Calculated properties

Crystal; Space group; Functional; Remark; Highest zone-center phonon [cm⁻¹]
CoRh3O8; R-3m; r2SCAN+rVV10; without LO-TO splitting; 555